Crystal & Symmetry & Case & Functional & Remark & Result & measured \\
\hline
w-BN & P63mc & +1.2% biaxial strain in the (0001) plane & GGA-PBE & - & min. optical phonon freq. at Γ (imag. as negative) 470.8 cm-1 & - \\
LiCl (lithium chloride) & Pm$\bar{3}$m, #221 & - & GW (G₀W₀@PBE) & - & calculated energy gap 6.62 eV & LiCl (NaCl structure, Fm-3m): band gap = 9.5 eV (approximate value) \\
orthorhombic RuZrP & - & +1% [001] uniaxial strain & r²SCAN & - & density of states N(E) averaged over approximately E$_{F}$ ± 0.4 eV 0.528 states/eV per atom; total energy per atom referenced to zero strain 1.383 meV per atom; axial stress under uniaxial loading (tensile positive) 2.749 GPa & - \\
GeBi$_{3}$SbSe$_{7}$ & P3m1, #156 & - & rev-vdW-DF2 & - & theoretical density 6.923 g/cm^3; avg. NN distance r$_{NN}$ 2.875 Å; a-axis lattice constant 4.117 Å; unit cell dimension c 22.45 Å; average Se-site bond length (first coordination sphere) 2.942 Å & - \\
Zr$_{2}$SiN$_{3}$ & P$\bar{3}$m1, #164 & - & GGA-PBEsol & without LO-TO splitting & highest Γ-point phonon frequency 657 cm-1 & - \\
HfTa$_{2}$C$_{3}$ (hafnium tantalum carbide) & Immm, #71 & -1.5% (001) biaxial strain, out-of-plane dimension fixed & LDA & - & density of states N(E) averaged over approximately E$_{F}$ ± 0.2 eV 0.270 states/eV per atom; total energy per atom referenced to zero strain 14.07 meV per atom; mean biaxial stress (tension positive) -13.08 GPa & - \\
Mo$_{2}$Se$_{3}$Te & P$\bar{3}$m1, #164 & - & PET-OMat-S+D3(BJ) (machine-learned potential) & - & bulk modulus B$_{0}$ 53 GPa & - \\
GaInAsP & R3m, #160 & - & GGA-PBEsol & - & mean atomic volume 24.0 Å³ per atom & - \\
Sr$_{2}$Na$_{2}$CS & P$\bar{6}$, #174 & +3% [0001] uniaxial strain & GGA-PBEsol & - & average Poisson strain -0.740 % & - \\
PbCdS$_{2}$ (lead cadmium sulfide) & Cm, #8 & - & GGA-PBE & - & a-axis lattice constant 21.11 Å; lattice constant b 4.069 Å; unit cell dimension c 7.048 Å; theoretical density 6.695 g/cm^3; avg. NN distance r$_{NN}$ 2.807 Å; cell angle beta (conventional cell) 109.4 deg & - \\
HfZrPbBaO$_{6}$ & Pmm2, #25 & - & GGA-PBE & - & mean atomic volume 14.9 Å³ per atom & - \\
Pt$_{2}$GeSi & Pmn2$_{1}$, #31 & -1.5% [010] uniaxial strain & PET-OMat-S (machine-learned potential) & - & mean atomic volume 16.0 Å³ per atom & - \\
Fe-Pt-Ni compound FePtNi$_{2}$ & P$\bar{6}$m2, #187 & +2.4% [1$\bar{1}$00] uniaxial strain & GGA-PBE & - & magnetization M 1.08 μB per atom & - \\
Hf$_{2}$Zr$_{2}$Ti$_{3}$N$_{7}$ (hafnium zirconium titanium nitride) & R3m, #160 & - & LDA & - & E$_{form}$ -2.16 eV per atom & - \\
ZrN & P-6m2 & - & GGA-PBEsol & - & theoretical density 7.228 g/cm^3; avg. NN distance r$_{NN}$ 2.304 Å; a-axis lattice constant 3.106 Å; unit cell dimension c 2.894 Å; shortest Zr–X distance (X any atom) 2.304 Å & ZrN (rocksalt, Fm-3m): density = 7.3 g/cm³ (X-ray density) \\
Ba2VRuO6 & P4/mmm & +1.2% shear strain between [100] and [001] & r²SCAN & doubtful & magnetization M 0.20 μB per atom & - \\